When the reaction cyclo[CH2CH2CHCHCH]* → CpH* + H* on Si-terminated hexagonal MoSi2(10-11) is calculated with r2SCAN+rVV10//rev-vdW-DF2 (remark: not checked against measurements), the surface reaction energy ΔE, each adsorbate in its own cell is -0.03 eV.